{"formula": "titanium monosilicide", "sg": "Pnma", "case": "freestanding 0.5 nm (001) film, 8 atomic planes, Si/Ti termination top and bottom, bulk-truncated distance to the next Si/Ti layer 1.13 Å, 300 K, I ∥ [100]", "xc": "RPBE on rescaled r²SCAN geometries", "remark": "not checked against measurements", "ballistic Landauer conductance per unit width at μ − E_F = -0.2 eV [G₀/nm]": 1.84, "ballistic Landauer conductance per unit width at μ − E_F = -0.1 eV [G₀/nm]": 2.09, "ballistic Landauer conductance per unit width at μ − E_F = +0.1 eV [G₀/nm]": 2.84, "ballistic Landauer conductance per unit width at μ − E_F = +0.2 eV [G₀/nm]": 2.74}